- amorphous indium zinc oxide with an atomic In:Zn ratio of 1:3, Zn atom (with a share of the trapped electrons; neighbours O at 1.93, 1.95 and 2.08 Å; nearest metal Zn at 2.44 Å; 1.69 Å from the defect) at an O vacancy holding one H (charge -1; as H on metal; the missing O was bonded to 4 Zn; nearest metals Zn at 1.3 Å, Zn at 1.7 Å, Zn at 1.7 Å, Zn at 2.8 Å and In at 3.3 Å): HSE06 on r2SCAN geometries (remark: such values missed their lab check; a learned potential made the glass; it may ionize in a larger cell; metals trap two of the electrons, and in HSE06 such forms are almost never as stable as charge +1; includes a lasting rearrangement of the glass; the sign means little, as η is near 1) ⁶⁷Zn C_Q 25.6 MHz, quadrupolar asymmetry parameter η$_{Q}$ 0.92
- amorphous In-Ga-Zn oxide (In:Ga:Zn = 1:3:6), Zn atom (bonded to 5 O; to 4 O without the defect; 3.86 Å from the defect) at an O vacancy holding one H (charge -1; as H on metal; the missing O was bonded to 2 Ga and 2 Zn; nearest metals Ga at 1.8 Å, Ga at 2.2 Å, Zn at 2.4 Å, Zn at 2.6 Å and Zn at 2.9 Å): r2SCAN (remark: such values missed their lab check; a learned potential made the glass; metals trap two of the electrons, and in HSE06 such forms are almost never as stable as charge +1) ⁶⁷Zn C_Q 18.8 MHz, quadrupolar asymmetry parameter η$_{Q}$ 0.10
- amorphous gallium zinc oxide with an atomic Ga:Zn ratio of 1:2, Zn atom (bonded to 4 O at 1.91 to 2.12 Å), no defects, quench #2: r2SCAN (remark: such values missed their lab check; a learned potential made the glass) ⁶⁷Zn C_Q 29.5 MHz, quadrupolar asymmetry parameter η$_{Q}$ 0.50
- low-density amorphous InGaZnO$_{4}$ (5.53 g/cm³), Zn atom (bonded to 4 O at 1.93 to 2.08 Å), no defects, quench #6: r2SCAN with semicore states (remark: such values missed their lab check; a learned potential made the glass; the sign means little, as η is near 1) ⁶⁷Zn C_Q 22.3 MHz
- amorphous Ga-Zn oxide (Ga:Zn = 1:5), Zn atom (bonded to 4 O; 1.98 Å from the defect) at an O vacancy (charge +2; the missing O was bonded to 1 Ga and 2 Zn; nearest metals Zn at 2.0 Å, Ga at 2.0 Å, Zn at 2.5 Å, Zn at 3.2 Å and Ga at 3.2 Å): LAK on r2SCAN geometries (remark: such values missed their lab check; a learned potential made the glass) ⁶⁷Zn C_Q 22.3 MHz
- a-InGaZnO (In:Ga:Zn = 3:1:2), Zn atom (bonded to 3 O; to 4 O without the defect; 1.93 Å from the defect) at an O vacancy (charge 0; the missing O was bonded to 1 In, 1 Ga and 2 Zn; nearest metals Ga at 1.7 Å, Zn at 1.8 Å, Zn at 1.9 Å, In at 2.6 Å and Ga at 3.3 Å): r2SCAN (remark: such values missed their lab check; a learned potential made the glass) ⁶⁷Zn C_Q -18.1 MHz, quadrupolar asymmetry parameter η$_{Q}$ 0.77
- a-InGaZnO (In:Ga:Zn = 1:1:2), Zn atom (bonded to 4 O; 3.75 Å from the defect) at interstitial H (charge -1; as a hydroxyl; nearest metals Zn at 2.5 Å, Zn at 2.6 Å, Ga at 2.9 Å, In at 3.4 Å and Ga at 3.5 Å): r2SCAN (remark: such values missed their lab check; a learned potential made the glass; metals trap two of the electrons, and in HSE06 such forms are almost never as stable as charge +1) ⁶⁷Zn C_Q 14.9 MHz, quadrupolar asymmetry parameter η$_{Q}$ 0.22
- amorphous indium zinc oxide with an atomic In:Zn ratio of 1:5, Zn atom (bonded to 4 O; 3.64 Å from the defect) at an O vacancy holding one H (charge +1; as H on metal; the missing O was bonded to 1 In and 4 Zn; nearest metals Zn at 1.8 Å, Zn at 2.2 Å, In at 2.2 Å, Zn at 2.6 Å and Zn at 2.7 Å): LAK on r2SCAN geometries (remark: such values missed their lab check; a learned potential made the glass) ⁶⁷Zn C_Q -16.3 MHz
- amorphous In-Ga-Zn oxide (In:Ga:Zn = 1:1:4), Zn atom (bonded to 4 O; 3.28 Å from the defect) at an O vacancy (charge 0; the missing O was bonded to 1 In, 1 Ga and 1 Zn; nearest metals In at 1.9 Å, Zn at 2.0 Å, Ga at 2.0 Å, Zn at 3.2 Å and Zn at 3.3 Å): LAK on r2SCAN geometries (remark: such values missed their lab check; a learned potential made the glass; it may ionize in a larger cell; the sign means little, as η is near 1) ⁶⁷Zn C_Q 15.9 MHz
- a-InGaZnO (In:Ga:Zn = 5:1:6), Zn atom (bonded to 4 O; 2.91 Å from the defect) at interstitial H (charge -1; as H on metal; nearest metals In at 1.9 Å, In at 2.0 Å, In at 2.2 Å, Zn at 2.9 Å and In at 3.5 Å): HSE06 on r2SCAN geometries (remark: such values missed their lab check; a learned potential made the glass; usually not the lowest form at this charge; includes a lasting rearrangement of the glass) ⁶⁷Zn C_Q -10.7 MHz
- a-InGaZnO (In:Ga:Zn = 2:1:1), Zn atom (bonded to 4 O; 2.76 Å from the defect) at an O vacancy (charge 0; the missing O was bonded to 1 Ga and 2 Zn; nearest metals Ga at 1.6 Å, Zn at 1.6 Å, Zn at 2.8 Å, Zn at 3.0 Å and Zn at 3.3 Å): LAK on r2SCAN geometries (remark: such values missed their lab check; a learned potential made the glass) ⁶⁷Zn C_Q 20.3 MHz
- amorphous indium zinc oxide with an atomic In:Zn ratio of 1:2, Zn atom (bonded to 4 O at 1.88 to 2.05 Å), no defects, quench #2: LAK on r2SCAN geometries (remark: such values missed their lab check; a learned potential made the glass) ⁶⁷Zn C_Q -26.5 MHz
- a-InGaZnO (In:Ga:Zn = 4:2:3), Zn atom (bonded to 4 O; 2.10 Å from the defect) at an O vacancy (charge +2; the missing O was bonded to 1 In, 1 Ga and 1 Zn; nearest metals Zn at 2.1 Å, Ga at 2.4 Å, In at 2.5 Å, In at 3.0 Å and Zn at 3.0 Å): HSE06 on r2SCAN geometries (remark: such values missed their lab check; a learned potential made the glass) ⁶⁷Zn C_Q -24.1 MHz
- a-InGaZnO (In:Ga:Zn = 1:4:1), Zn atom (bonded to 5 O; 3.83 Å from the defect) at an O vacancy holding two H (charge 0; as two H on metals; the missing O was bonded to 3 Ga; nearest metals Ga at 1.8 Å, Ga at 2.0 Å, Ga at 2.4 Å, Ga at 2.8 Å and Zn at 3.2 Å): LAK on r2SCAN geometries (remark: such values missed their lab check; a learned potential made the glass) ⁶⁷Zn C_Q -8.4 MHz
- a-InGaZnO (In:Ga:Zn = 2:3:1), Zn atom (bonded to 4 O; 2.27 Å from the defect) at an O vacancy (charge +2; the missing O was bonded to 1 In, 2 Ga and 1 Zn; nearest metals Ga at 1.9 Å, Ga at 2.2 Å, Zn at 2.3 Å, In at 2.7 Å and Ga at 3.0 Å): HSE06 on r2SCAN geometries (remark: such values missed their lab check; a learned potential made the glass) ⁶⁷Zn C_Q -32.5 MHz
- a-InGaZnO (In:Ga:Zn = 3:2:1), Zn atom (bonded to 4 O; 3.29 Å from the defect) at interstitial H (charge -1; as a hydroxyl; nearest metals Zn at 2.6 Å, Ga at 2.6 Å, In at 2.8 Å, Ga at 2.9 Å and Zn at 3.3 Å): r2SCAN (remark: such values missed their lab check; a learned potential made the glass; metals trap two of the electrons, and in HSE06 such forms are almost never as stable as charge +1; includes a lasting rearrangement of the glass) ⁶⁷Zn C_Q 23.3 MHz, quadrupolar asymmetry parameter η$_{Q}$ 0.41
- a-InGaZnO (In:Ga:Zn = 2:1:3), Zn atom (bonded to 4 O; 3.24 Å from the defect) at interstitial H (charge -1; as H on metal; nearest metals Ga at 1.7 Å, Zn at 2.0 Å, Zn at 2.4 Å, Zn at 2.8 Å and Zn at 3.2 Å): LAK on r2SCAN geometries (remark: such values missed their lab check; a learned potential made the glass; usually not the lowest form at this charge) ⁶⁷Zn C_Q 22.8 MHz
- a-InGaZnO (In:Ga:Zn = 4:1:1), Zn atom (bonded to 4 O; to 5 O without the defect; 2.38 Å from the defect) at interstitial H (charge -1; as a hydroxyl; nearest metals In at 2.3 Å, Zn at 2.4 Å, In at 2.6 Å, In at 2.7 Å and In at 3.4 Å): LAK on r2SCAN geometries (remark: such values missed their lab check; a learned potential made the glass; it may ionize in a larger cell; metals trap two of the electrons, and in HSE06 such forms are almost never as stable as charge +1; includes a lasting rearrangement of the glass) ⁶⁷Zn C_Q 29.7 MHz
- a-InGaZnO (In:Ga:Zn = 5:1:3), Zn atom (bonded to 4 O; 3.75 Å from the defect) at interstitial H (charge -1; as H on metal; nearest metals Zn at 1.7 Å, Ga at 1.7 Å, Zn at 2.8 Å, Zn at 2.9 Å and Ga at 3.1 Å): HSE06 on r2SCAN geometries (remark: such values missed their lab check; a learned potential made the glass; usually not the lowest form at this charge; includes a lasting rearrangement of the glass) ⁶⁷Zn C_Q 24.9 MHz
- amorphous Ga-Zn oxide (Ga:Zn = 5:1), Zn atom (bonded to 4 O at 1.89 to 2.24 Å), defect-free, quenched sample 1: r2SCAN (remark: such values missed their lab check; a learned potential made the glass) ⁶⁷Zn C_Q 36.2 MHz, quadrupolar asymmetry parameter η$_{Q}$ 0.49
- a-InGaZnO (In:Ga:Zn = 2:1:2), Zn atom (bonded to 4 O at 1.85 to 2.04 Å), no defects, quench #4: LAK on r2SCAN geometries (remark: such values missed their lab check; a learned potential made the glass) ⁶⁷Zn C_Q -24.8 MHz